{"formula": "uncoated wurtzite-phase ZnO (101̄0)", "case": "ordered monolayer of the carboxylic acid C7H5F9O2 (R-COOH → RCOO* + H*, R = 1H,1H,2H,2H-perfluorohexyl, H* on a surface anion), grafting density 1.99 molecules/nm², 1 per simulation cell", "xc": "rev-vdW-DF2", "remark": "not checked against measurements", "reaction energy per molecule (from the uncoated surface and the gas, negative if favourable) [eV]": -2.90, "reaction energy per area (from the uncoated surface and the gas, negative if favourable) [eV/nm²]": -5.8}
{"formula": "bare Co(0001)", "case": "ordered monolayer of the phosphonic acid C11H26NO3P (R-PO(OH)2 → RPO3H* + ½ H2, R = 11-aminoundecyl), 3.17 molecules per nm², 1 per cell", "xc": "BEEF-vdW on rev-vdW-DF2 geometries", "remark": "not checked against measurements", "reaction energy per molecule (from the uncoated surface and the gas, negative if favourable) [eV]": -1.87, "work function of the uncoated surface [eV]": 5.13}
{"formula": "uncoated TiN(100) substrate", "case": "ordered monolayer of the sulfonic acid C10H5F17O3S (R-SO3H → RSO3* + ½ H2, R = 1H,1H,2H,2H-perfluorodecyl), grafting density 3.2 molecules/nm², 2 per simulation cell", "xc": "BEEF-vdW on rev-vdW-DF2 geometries", "remark": "not checked against measurements", "reaction energy per molecule (from the uncoated surface and the gas, negative if favourable) [eV]": -3.29, "work function of the uncoated surface [eV]": 3.14}
{"formula": "uncoated NiAl(110) substrate", "case": "ordered monolayer of the carboxylic acid C7HF5O2 (R-COOH → RCOO* + ½ H2, R = pentafluorophenyl), grafting density 2.89 molecules/nm², 1 per simulation cell", "xc": "r2SCAN+rVV10 on rev-vdW-DF2 geometries", "remark": "not checked against measurements", "reaction energy per molecule (from the uncoated surface and the gas, negative if favourable) [eV]": -1.92, "work function of the uncoated surface [eV]": 4.87}